Calculations on the reaction Mo(CH2CHCH2)Cp(CO)2* → Mo(cyclo[CCHCHCHCH])(CH2CHCH2)(CO)2* + H* on Mo(110) precovered with 2.9 CH2CHCH2 per nm² (A = 1.75 nm²) with RPBE//rev-vdW-DF2 (remark: the layer rearranges into a higher form than its reference, and a lower one may exist; the search may have missed a lower arrangement of the layer) yield an energy of the transition state relative to the gas-phase reactant of 2.24 eV and an energy of the transition state less that on the clean surface, both relative to the gas of 3.29 eV.
With r²SCAN+rVV10//rev-vdW-DF2, we obtain for HCOOH* → HCO* + OH* on CO/Ru(0001) (CO precoverage = 9.8 nm⁻²) (A = 1.02 nm²) (remark: the same calculation in rev-vdW-DF2 missed its lab check on clean surfaces' barriers; the barrier may be too high, as the path starts above the reactants' lowest state; any barrier to entering the layer is left out) an energy of the transition state relative to the gas-phase reactant of -0.35 eV.